According to MACE-MPA-0 (machine-learned potential), Hf3AlN (space group Cmcm) has a V/N of 16.6 Å3/atom.

According to LDA, Rb2TeBr3Cl3 (space group Fmm2) has a CBM effective mass of 0.37 mₑ.

At the PBEsol level, the (11-20) surface of TiBi2AlO6 (space group R-3) (5.5 Å film) shows a surface energy of 0.59 J/m^2.

According to HSE06@PBE, NaInSe2 (space group R-3m) has a calculated minimum direct energy gap of 2.070 eV.

According to LDA, a neutral thorium vacancy (V_Th) in ThTe2I2 (space group C2/m) (30-atom cell, from the pure elements) (remark: doubtful: it includes the strain energy of another functional's geometry) has an E_f of 6.09 eV.

According to PBEsol, molybdenum replacing titanium (Mo_Ti) in delta-titanium(III) nitride (1 in 16) has a DOS within ~0.4 eV of E_F of 0.409 states/eV per atom.

According to r2SCAN, the (110) surface of V2MoRu (space group Fm-3m) (6.4 Å film) has a mean distance to the closest neighbouring atom of 2.551 Å, a z_max − z_min of the slab's atomic positions of 4.224 Å and a closest atom–atom distance of 2.542 Å.

At the LDA level, zinc blende gallium(III) antimonide (space group F-43m) shows a compression modulus of 55 GPa. Measurements on it find a bulk modulus of 56 GPa (polycrystal, 298 K).

At the optB86b-vdW level, TlInS2 (thallium indium sulfide) (space group I222) (remark: doubtful: the gap is so narrow that the bands may be inverted) shows a harmonic average of the effective mass of holes over crystal directions of 0.483 mₑ.

According to PET-OMAD-S (machine-learned potential), sulfur replacing antimony (S_Sb) in Ga3As2Sb (space group P3m1) (1 in 4) has a substitutional energy of -0.82 eV.

According to r2SCAN+D3(BJ), a freestanding sheet of ordered AlTe0.5Se0.5 (space group R3m) (3 layers) (remark: doubtful) has an electron affinity χ of 4.11 eV.

At the PBE+D3(BJ) level, antimony replacing tin (Sb_Sn) in HfSnSe4 (space group P-3m1) (1 in 4) (remark: doubtful) shows a substitutional energy of 0.77 eV.

At the PBEsol level, a neutral Ti vacancy in ThTiB4 (space group Cmmm) (24-atom cell, from the pure elements) shows an E_f of 4.34 eV.

At the LDA level, the (110) surface of LaSO (space group Cmce) (5.4 Å film) shows an electron affinity χ of 2.07 eV.

At the PW91 level, Mg6As3P (space group R-3m) shows a V/N of 23.4 Å3/atom.

At the GFN1-xTB (tight binding) level, ordered Ta0.25Nb0.75Se2 (space group P2/m) shows a DOS within ~0.4 eV of E_F of 1.223 states/eV per atom.

At the r2SCAN level, stannite CZGeSe shows a length of lattice vector a of 5.580 Å and a c lattice constant of 11.20 Å. When it is measured, a = 5.61, c = 11.047 Å (stannite, 300 K).

According to MACE-MPA-0 (machine-learned potential), Br substituting for Te (site 2 of 2) in mitrofanovite Pt3Te4 (space group R-3m) (1 in 16) (remark: doubtful: it includes the strain energy of another functional's geometry) has a substitutional energy of 0.35 eV.

According to PBE, arsenic replacing selenium (As_Se) in antifluorite dilithium selenide (1 in 16) has a substitutional energy of 3.04 eV.

According to PBE, SnGeSi2O8 (space group C2) has a V/N of 16.3 Å3/atom.

At the vdW-DF-cx level, the (11-20) surface of Ni4InSb (space group P-6m2) (6.3 Å film) (remark: doubtful: it includes the strain energy of another functional's geometry) shows a surface energy of 1.44 J/m^2.

According to PBEsol, a neutral N vacancy in Cu4NH (space group P-42m) (under +1.2% of biaxial strain in the (001) plane, 24-atom cell) has an average nearest-neighbor outward relaxation at the defect site of -0.299 Å and a displacement d_max of the most displaced host atom of 0.300 Å.

According to optB88-vdW, β-trigermanium tetranitride has a calculated minimum direct energy gap of 1.674 eV.

At the PET-OMat-S (machine-learned potential) level, the (10-10) surface of TaCr2 (space group P63/mmc) (12.6 Å film) shows a surface energy of 3.11 J/m^2.